Simulation summary

Within DFT (LDA), InAlAsSb [P3m1] (+1.5% biaxial strain in the (10-10) plane) is found to have a lowest optical phonon at the zone centre (negative if imaginary) of 45.67 cm⁻¹.
trigonal Al2InBN4 [P3m1] was studied in r2SCAN+rVV10, where its density of states within about 0.2 eV of the Fermi level equals 0.117 states/eV per atom.
Within DFT-PBEsol, orthorhombic AlCr2B2 [Cmmm] (+1% equibiaxial strain in (100)) is found to have a longest distance from Cr to its first shell of neighbours of 2.181 Å and a strain normal to the (100) plane of -0.424 %.
Within DFT-PBE, orthorhombic Al4P3Sb [Amm2] is found to have a formation energy of -0.45 eV per atom.
Within RPBE, tetragonal RuHfSr2O6 [I4/m] is found to have a volume of 13.5 Å³ per atom.
Within DFT-PBEsol, hexagonal ReC2 [P63/mmc] is found to have a resistivity times mean free path, ρλ (along c) of 6.737 10⁻¹⁶ Ω m².
orthorhombic Cu2CaBaO4 [Amm2] (at 8 GPa) was studied in WC, where its density of states within about 0.2 eV of the Fermi level equals 0.182 states/eV per atom.
hexagonal HfTa3C2 [P63/mmc] was studied in DFT-PBEsol, where its density of states within about 0.4 eV of the Fermi level equals 0.583 states/eV per atom.
tetragonal In2AgIrBa [I4mm] was studied in PET-MAD-S 1.6 (machine-learned potential), where its bulk modulus equals 60 GPa.
hexagonal Ga2W [P63/mmc] was studied in MACE-MPA-0 (machine-learned potential), where its volume equals 16.4 Å³ per atom.
monoclinic AlIn3Sc4N8 [Pm] was studied in DFT-r2SCAN, where its volume equals 11.5 Å³ per atom.
Within DFT-PBE, monoclinic IrMo2HfO8 [C2/m] is found to have a formation energy of -1.94 eV per atom.